First-principles data

r2SCAN+rVV10 predicts that the reaction Hf-N-H* + WF6 → Hf-N-WF5* + HF (next cycle's ligand exchange; following N-H* + HfCl4 → N-HfCl3* + HCl and then N-HfCl3* + NH3 → N-HfCl2(NH2)* + HCl and then N-HfCl2(NH2)* + NH3 → N-HfCl(NH2)2* + HCl and then N-HfCl(NH2)2* + NH3 → N-Hf(NH2)3* + HCl; the grafted Hf is bonded to one N and two NH2 of the surface) on β-Si$_{3}$N$_{4}$(0001) terminated with 6.0 NH$_{2}$ and 6.0 NH groups per nm² (A = 1.50 nm² per surface cell) (remark: other bonds change too) has a zero-point correction to the activation barrier (from an intermediate) of -0.08 eV, a ZPE correction to the transition state energy, referenced to the separated reactants of 0.02 eV and a zero-point energy correction to the reaction energy from the separated reactants to the separated products of -0.03 eV. HISS gives the O-site N dopant in amorphous InGaZnO (In/Ga/Zn = 3/2/1) (at an O site originally bonded to Ga at 1.88 Å, Zn at 2.15 Å, In at 2.17 Å, Ga at 2.25 Å, Fermi level at the conduction band minimum, against ½N2 and ½O2) (remark: a learned potential made the glass; not checked against measurements, and a related check on crystals missed; one site in one model) an E$_{form}$, charge state +1 of 6.39 eV and an E$_{form}$, charge state -1 of 3.13 eV. ωB97M-V//ωB97X-D3(BJ) predicts that the gas-phase dissociation MoCp2Br → MoCpBr + Cp (remark: not checked against measurements) has a BDE at 0 K of 3.69 eV. hybrid DFT (HSE06) gives As at the Si position paired with the O vacancy ($\mathrm{As_{Si}}$–$\mathrm{V_{O}}$) in alpha-quartz SiO$_{2}$ (lowest-energy configuration for each charge state) (remark: not checked against measurements) a P$_{min}$ (q = -1, E$_{F}$ at VBM), lowest principal value of the elastic dipole tensor P$_{ij}$ (P > 0 for expansion) of -3.7 eV, a P$_{2}$ (principal elastic dipole components ordered P$_{1}$ ≤ P$_{2}$ ≤ P$_{3}$, positive = expansive), q = -1, E$_{F}$ = E$_{VBM}$ of 1.2 eV and a P$_{1}$ in the -1 charge state for E$_{F}$ = E$_{v}$ (elastic dipole principal values ordered P$_{1}$ ≥ P$_{2}$ ≥ P$_{3}$, positive for dilatation of the crystal) of 5.6 eV. rev-vdW-DF2 gives Ru(cyclo[CCHCHCHCHCH]) adsorbed on Ru(10-15) a net Bader charge of the adsorbate of -0.40 e, an adsorption-induced work function change at a coverage of one adsorbate per 1.35 nm² of -0.55 eV and a top harmonic vibrational frequency of the adsorbed species of 3095 cm-1. rev-vdW-DF2 on r2SCAN+rVV10 geometries predicts that the reaction Si-O + NH3 → Si-NH2 + H-O of one molecule with one Si-O bond in OSG network (SiCOH) of composition Si$_{22}$C$_{22}$O$_{33}$H$_{66}$ with as many CH3 groups as silicon atoms (a single typical 1.63 Å bond between the attacked Si (bound to 3 O, 1 C) and the leaving O (bound to 2 Si, bond angle 133°)) (remark: the same calculation in r2SCAN+rVV10 missed its lab check on reaction energies; the glass is a bond-switching model) has a net reaction energy E$_{rxn}$ (reference: molecule in vacuum and empty glass matrix, negative values favorable) of 0.60 eV. DFT-LDA predicts that Sc-substituted polar orthorhombic HfO$_{2}$ with Sc on 6.25% of cation sites and 1.56% of the O sites vacant to compensate it (film orientation (111), -1% biaxial strain, Hf$_{30}$Sc$_{2}$O$_{63}$ simulation cell, one quasi-random structure) (remark: not checked against measurements) has a unit-cell parameter a of 5.149 Å, a b of 4.955 Å and a c-axis length of 5.001 Å. DFT (PBEsol) predicts that interstitial F at the coincidence interface of Si-terminated CoSi2(111) with β-Si3N4(0001) (one solute atom per 0.49 nm², with Si$_{3}$N$_{4}$ strained -1.2% and -1.2% to fit a 4:1 surface-cell match at 0° rotation) (remark: the same calculation in r2SCAN missed its lab check; an idealized interface, with no sites tried inside the Si3N4; the fracture surfaces are metastable; includes a transfer of charge that parted faces wouldn't have) has a Rice-Wang embrittlement energy per solute atom, signed negative for embrittlers and positive for cohesion enhancers, solute ending up on the Si$_{3}$N$_{4}$ fracture surface of -1.97 eV. rev-vdW-DF2 predicts that chromium atom replacing molybdenum next to a missing sulfur atom in a free-standing 2H-MoS$_{2}$ monolayer (remark: its spin or shape changed in this method; not checked against measurements) has an association energy for neutral defects (positive if bound) of 0.09 eV. PBEsol (partly with r2SCAN force constants) + T-matrix and Boltzmann transport gives Mn on C's site in 3C-SiC [F-43m] (charge +2, 3 unpaired electrons, Mn relaxed off the site, like an interstitial beside a vacancy, no free-carrier scattering, 1e20 defects/cm³) (remark: the same calculation in r2SCAN missed its lab check on dopants that give free carriers; the defect's scattering is probably a little low; leaves out scattering by the defect's spin or reorientation; from a small supercell, whose images affect the defect strongly) a mode-averaged phonon-defect scattering rate at 2 THz with only the interatomic force constants (IFCs) perturbed of 0.89 ns⁻¹, a mode-averaged phonon-defect scattering rate at 3 THz with only the interatomic force constants (IFCs) perturbed of 8.1 ns⁻¹, a mode-averaged phonon-defect scattering rate at 4 THz with only the interatomic force constants (IFCs) perturbed of 99 ns⁻¹, a mode-averaged phonon-defect scattering rate at 6 THz with only the interatomic force constants (IFCs) perturbed of 110 ns⁻¹, a mode-averaged phonon-defect scattering rate at 8 THz with only the interatomic force constants (IFCs) perturbed of 170 ns⁻¹ and a mode-averaged phonon-defect scattering rate at 12 THz with only the interatomic force constants (IFCs) perturbed of 160 ns⁻¹. DFT (r2SCAN) gives interstitial C next to interstitial H in diamond cubic Si [Fd-3m] (charge +1, Cs symmetry, local vibrational mode: the 5th highest of 7) a deuterium isotopic shift Δν in the harmonic approximation (D substituted for the defect H) of -38.9 cm-1, a harmonic H/D frequency ratio with the defect's H replaced by D of 1.056 and a change in harmonic wavenumber when the defect's carbon-12 atom is replaced by carbon-13 of -21.4 cm-1. r2SCAN ΔSCF on r2SCAN+rVV10 geometries gives a surface Co atom (bonded to 9 Co, and to N of the adsorbate; 0.4 Å above the adsorbate-free surface's top heavy atom) beside intact adsorbed SiMe3(NMe2) on bare Co(0001) (coverage 1.19 per nm²) (remark: its lab check passed, but had no case like this; about the mean of a spin-split line) a ΔBE(Co 2p3/2) vs. the substrate peak of -0.15 eV, a ΔBE_initial(Co 2p3/2) vs. substrate peak of -0.23 eV and a Co 2p3/2 XPS shift due to final-state effects, measured from the substrate's own peak of 0.08 eV.